B diffusion along the Σ3(112)[11̄0] symmetric tilt GB in bcc Mo by PBEsol (remark: the same calculation in r2SCAN missed its lab check) -> energy barrier for interstitial boron migration parallel to [11̄0] 1.80 eV, energy barrier for interstitial boron migration parallel to [111̄] 1.81 eV
Al₂O₃ (amorphous, 7.2 surface F per nm²), surface Al atom (bonded to F and 3 O; 1.6 Å below the adsorbate-free surface's top heavy atom) beside intact adsorbed HBr, 0.90 nm⁻² coverage by PBEsol ΔSCF on r2SCAN+rVV10 geometries (remark: its lab check passed, but had no case like this; one small patch, and a learned potential made the glass; the surface is metastable, as it has a lower form; its calibration, in a metal, may not carry over; a bond of the surface opens) -> Al 2p3/2 BE (vs. E_vac of the adsorbate-free surface, one-point calibration to experiment) 80.78 eV
clean Rh(111) surface, surface Rh atom (bonded to 9 Rh, and to C and W of the adsorbate; level with the adsorbate-free surface's top heavy atom; one of 3 alike) beside the adsorbed product of the step W(CO)5* → W(CO)4* + CO* (earlier: W(CO)6 dissociates at its bond to CO), 1.01 nm⁻² coverage by r2SCAN+rVV10 (remark: the product may have lower forms) -> smallest bonded Rh–Rh distance 2.64 Å, longest Rh–Rh bond 2.75 Å, Rh–C bond length to the adsorbate 2.03 Å, Rh–W bond length to the adsorbate 2.65 Å
Mg solute atom at the [001] symmetric tilt Σ5 (310) grain boundary in face-centred cubic Cu, area per solute atom of 0.81 nm² by PBEsol (remark: the same calculation in r2SCAN missed its lab check) -> lowest segregation energy, referenced to a substitutional site in bulk Cu (negative values favour segregation) -0.96 eV
amorphous form of InGaZnO₄, O atom (bonded to 1 In, 1 Ga and 2 Zn; 3.35 Å from the defect) at an O vacancy holding one H (charge -1; as H on metal; the missing O was bonded to 1 In, 1 Ga and 1 Zn; nearest metals Ga at 1.8 Å, Zn at 2.1 Å, In at 2.6 Å, Zn at 2.7 Å and Zn at 3.3 Å) by LAK on r2SCAN geometries (remark: such values missed their lab check; a learned potential made the glass; it may ionize in a larger cell; metals trap two of the electrons, and in HSE06 such forms are almost never as stable as charge +1; includes a lasting rearrangement of the glass) -> ¹⁷O quadrupole coupling constant (C_Q) 2.05 MHz
bare β-Si₃N₄(101̄0) slab, etch step HCl(g) → Cl (on 1 Si) + H (on 1 N) (HCl splitting its H-Cl bond, starting over Si and N), cell area 1.32 nm² by rev-vdW-DF2//r2SCAN+rVV10 (remark: not checked against measurements; a barrierless path may exist) -> barrier height ΔE‡ above the adsorbed pre-reaction complex 0.09 eV, energy of the transition state with respect to the infinitely separated reactants -0.54 eV
fluorite-type NiSi₂, substitutional Ga on the Ni site (Ga_Ni) by PBEsol (remark: not checked against measurements) -> defect relaxation volume 13.9 Å^3, strain derivative of the formation energy under tensile biaxial strain in the (001) plane -80 meV/%, dE_f/dε (uniaxial stress ∥ [100], tensile ε > 0) -23 meV/%
Ge–H bond scission by OH⁻(aq) in the GeH(GeH₃)₂-H cluster model of germanium, 1 further explicit water, etchant at 1 mol/L, direct path with no adduct by ωB97M-V/C-PCM//B3LYP-D4 (remark: this method missed its lab check; no saddle was found, so a constrained structure stands in for it; with so few waters the separated reactants lie too high, so the etchant seems too reactive) -> free energy of activation for step 1 (Ge-H bond rupture with Ge-O bond formation) relative to the separate reactants at 25 °C 83.1 kJ/mol
aluminum on the gallium site near the interface of a-Al₂O₃ on a-InGa₃Zn₂O₈, 0.3 Å into the amorphous InGa3Zn2O8 from interface 1, at a site bonded to 4 O, Fermi level at the VBM of amorphous InGa3Zn2O8, against fcc Al and α-Ga by HSE06 (remark: one site in one model; a hybrid's energy for a metal is a doubtful reference; not checked against measurements) -> formation energy for a defect charge of 0 -2.69 eV
diamond cubic Si, complex formed by Sb at a substitutional site and Al at a substitutional site (Sb_Si–Al_Si), charge 0, atom: Sb with 3 Si at 2.54 to 2.55 Å and 1 Al at 2.61 Å, part of the defect by HSE06 ΔSCF on r2SCAN geometries (remark: such values missed their lab check, which had only other elements; one k-point can split like atoms by about 0.3 eV) -> Sb 3d XPS chemical shift vs. Sb on the Si site (q = +1) -0.67 eV
bare GaN(10-10), etch step CH3Cl(g) → CH3 (on 1 N) + Cl (on 1 Ga) (CH3Cl breaking its C-Cl bond), 0.99 nm² cell by r2SCAN+rVV10 -> chlorine–carbon separation in the transition state for the bond that breaks 2.41 Å, lower-bound value of the transition structure's imaginary frequency 443 cm⁻¹
free-standing (001) slab of polar orthorhombic (Pca21) HfO₂ with 6 cation layers, bulk polarization along c, 1×2 supercell, OH⁻ on the positive termination and H⁺ on the negative one, each at a coverage of 3 per 52 Å² cell by r2SCAN+rVV10 (remark: not checked against measurements; sensitive to the arrangement of H) -> vacuum level on the side the polarization points toward minus that on the opposite side 0.72 eV